When Sn in place of Si at the interface of WSi2(110) on Si(111) (0.49×10¹⁴ per cm²) is calculated with DFT (r2SCAN) (remark: the contact is strongly strained; an idealized interface; this method failed its lab check), the energy of segregation from the silicon interior to the interface is -0.23 eV and the energy to transfer the dopant from the WSi2 interior to the interface is -2.45 eV. When Al-doped Y3Si5(0001)/Si(111) interface (Al on Si site) (1.3×10¹⁴ atoms/cm²) is calculated with hybrid DFT (HSE06) (remark: an idealized interface; the same calculation in r2SCAN failed its lab check), the Δφ_Bn, doped minus clean interface is 0.30 eV. We ran r2SCAN+rVV10 with HSE06 band edges on KCl (001) (rock salt type) with an Al (001) overlayer and found that its electron Schottky barrier is 2.97 eV. We ran DFT (r2SCAN) on the ErSi/Si (100) contact, with S segregated at the interface and found that its interface energy is 0.57 J m⁻².